* cubic strontium chloride, point defect V(Sr)⁰, 24 atoms/cell: PBE+D3(BJ) (remark: doubtful: the moment doesn't fit the electron count, so bands are partly filled on this k-mesh) net spin moment of the cell 1.621 μB, largest spin moment on one atom 0.116 μB
* Au, (111) film, about 12 Å thick, with Ag for the outermost Au: DFT-PBEsol work function 4.71 eV
* Sn2GeSe6 (P-31m), neutral Se vacancy, 27-atom cell, from the pure elements: rev-vdW-DF2 (remark: doubtful) formation energy 0.61 eV
* tetragonal tantalum phosphide (TaP) (I4_1md, tetragonal), (110) face, 4.7 Å thick layer: HSEsol work function 4.71 eV
* trigonal TiSiC2 (P3m1, trigonal), point defect Ta(Ti) (site 3 of 4), 1 of 12 replaced: DFT-PBE (remark: doubtful) net spin moment of the cell 0.000 μB, largest spin moment on one atom 0.000 μB
* trigonal ScVBr6 (P-31m, trigonal): DFT-r2SCAN largest spin moment on one atom 1.861 μB
* beta-Ge3N4 (P63/m), (0001) surface, 7.8 Å film: PET-MAD-S 1.6 (machine-learned potential) surface energy 2.27 J/m2
* CdP2 (Pna21), (010) surface, 8.2 Å film: PBE+D3(BJ) electron affinity 4.17 eV